Task: estimate the r²SCAN result for the La_Zn⁰ defect (14-fold site) in La₄PtZn₃ in P4/mmm (32-atom cell).
Answer: DOS near E_F (about ±0.4 eV) 0.853 states/eV per atom

Q: What does GGA-PBEsol give for the Ge_Si defect in LaAuZn₂Si in C2 (1 in 5)?
A: The DOS near E_F (about ±0.4 eV) is 0.369 states/eV per atom.

Q: What does rev-vdW-DF2 give for CsCu₄Se₃ in P4/mmm?
A: The DOS near E_F (about ±0.4 eV) is 0.480 states/eV per atom.

Task: estimate the vdW-DF2 result for the Y_Th defect in cubic Laves phase ThOs₂ (25% Y).
Answer: DOS near E_F (about ±0.4 eV) 1.077 states/eV per atom

Task: estimate the r²SCAN result for the Ga_Zn defect (14-fold site) in Rh₃NiZn₄ in P4/mmm (6.25% Ga).
Answer: DOS near E_F (about ±0.4 eV) 0.508 states/eV per atom

Q: What does GGA-PBEsol give for WRuNi₂Si₅ in C2?
A: The DOS near E_F (about ±0.4 eV) is 0.372 states/eV per atom.

Task: estimate the HSE result for the Zr_Ca defect (12-fold site) in Ca₃Cu in P4/mmm (1 in 24).
Answer: DOS near E_F (about ±0.4 eV) 0.820 states/eV per atom

Task: estimate the r2SCAN+rVV10 result for P substituting for O (site 1 of 2) in WV2O6 in P42/mnm (1 in 24).
Answer: DOS near E_F (about ±0.4 eV) 0.332 states/eV per atom, DOS spin polarization near E_F 96.45 %, M_tot per cell 15 μ_B and largest on-site spin moment 1.600 μ_B

Q: What does HSE give for the Pt_Ni⁰ defect in Y₃Pt₂Ni in P2₁/m (24-atom cell)?
A: The DOS near E_F (about ±0.4 eV) is 0.520 states/eV per atom.

Task: estimate the GGA-PBEsol result for the Cd_Mg defect in MgRhGa in P31m (1 in 9).
Answer: DOS near E_F (about ±0.4 eV) 0.383 states/eV per atom

Task: estimate the DFT-LDA result for Ti3Cu6Al in Amm2.
Answer: DOS near E_F (about ±0.4 eV) 0.696 states/eV per atom, DOS spin polarization near E_F 0.82 % and largest on-site spin moment 0.198 μ_B

Task: estimate the GGA-PBEsol result for the Ca_Cu⁰ defect in SrCaCu₂P₂ in P3̄m1 (24-atom cell).
Answer: DOS near E_F (about ±0.4 eV) 0.311 states/eV per atom

Q: What does AM05 give for Y₃TiGa₁₂ in P4/mmm?
A: The DOS near E_F (about ±0.4 eV) is 0.418 states/eV per atom.

Task: estimate the r²SCAN result for the Va_Co⁰ defect (next to 1 Co, 2 Fe, 7 Ni and 2 Pd) in Fe₃Co₃PdNi₉ in Pm (32-atom cell).
Answer: DOS near E_F (about ±0.4 eV) 0.785 states/eV per atom, DOS spin polarization near E_F -65.54 %, M_tot per cell 40.66 μ_B and largest on-site spin moment 3.152 μ_B

Task: estimate the GGA-PBEsol result for Si₆CGe₅ in Pm.
Answer: DOS near E_F (about ±0.4 eV) 0.099 states/eV per atom

Task: estimate the HSE03 result for Au2Zn3Sn2 in P63/mmc.
Answer: DOS near E_F (about ±0.4 eV) 0.307 states/eV per atom

Task: estimate the r2SCAN+rVV10 result for ZrCo₃Si₂ in P6/mmm.
Answer: DOS near E_F (about ±0.4 eV) 0.557 states/eV per atom

Task: estimate the r2SCAN+rVV10 result for the Pb_As defect in SrPd₂SnAs in Cmme (1 in 6).
Answer: DOS near E_F (about ±0.4 eV) 0.460 states/eV per atom

Task: estimate the r2SCAN+D3(BJ)+SOC result for P substituting for B in LaOs2B2 in Fddd (1 in 12).
Answer: DOS near E_F (about ±0.4 eV) 0.353 states/eV per atom

Task: estimate the r²SCAN result for the Mg_Ti defect in ZrTiMoCu in F4̄3m (1 in 8).
Answer: DOS near E_F (about ±0.4 eV) 0.695 states/eV per atom

Task: estimate the r2SCAN+SOC result for the Na_Al defect (site 2 of 2) in D022 niobium trialuminide in I4/mmm (2.08% Na).
Answer: DOS near E_F (about ±0.4 eV) 0.222 states/eV per atom

Task: estimate the TM result for the Ga_Si defect in Fe₅Al₂Si in Fmmm (1 in 4).
Answer: DOS near E_F (about ±0.4 eV) 0.649 states/eV per atom, M_tot per cell 0.004 μ_B and largest on-site spin moment 2.065 μ_B

Task: estimate the r2SCAN+SOC result for the In_Al defect in LaGaAl in P6₃/mmc (1 in 8).
Answer: DOS near E_F (about ±0.4 eV) 0.534 states/eV per atom

Q: What does HSE give for the Va_Nb⁰ defect (site 2 of 3) in Nb₇Pt in R3̄m (32-atom cell)?
A: The DOS near E_F (about ±0.4 eV) is 0.678 states/eV per atom.

Q: What does rev-vdW-DF2 give for the C_N defect (next to 3 Al and 1 Mo) in MoAlN₂ in P3m1 (12.5% C)?
A: The DOS near E_F (about ±0.4 eV) is 0.595 states/eV per atom.

Q: What does DFT-LDA give for LaMn₂BSi₂ in P4/mmm?
A: The DOS near E_F (about ±0.4 eV) is 0.641 states/eV per atom, the DOS spin polarization near E_F is -18.41 % and the largest on-site spin moment is 1.205 μ_B.

Q: What does HSE give for the Pt_Cu defect (site 2 of 2) in MgCu₂Zn₁₀ in P1̄ (1 in 4)?
A: The DOS near E_F (about ±0.4 eV) is 0.232 states/eV per atom.

Task: estimate the HSE result for the K_Ba defect in BaSrPt₂Ga₂ in P3̄m1 (1 in 4).
Answer: DOS near E_F (about ±0.4 eV) 0.523 states/eV per atom

Q: What does GGA-PBEsol give for the Co_Ni defect (next to 1 Ti and 7 Zn) in TiNi₃Zn₂ in P3̄m1 (4.17% Co)?
A: The DOS near E_F (about ±0.4 eV) is 0.694 states/eV per atom.

Q: What does HISS give for Sc₂Ru₃Sn in P3̄m1?
A: The DOS near E_F (about ±0.4 eV) is 0.408 states/eV per atom.

Q: What does r²SCAN give for the Ag_Cu defect in La₂Pd₂Cu in C2/m (1 in 6)?
A: The DOS near E_F (about ±0.4 eV) is 0.712 states/eV per atom.

Q: What does BEEF-vdW give for the In_Pd⁰ defect in HfPd₂In in P4/mmm (32-atom cell)?
A: The DOS near E_F (about ±0.4 eV) is 0.449 states/eV per atom.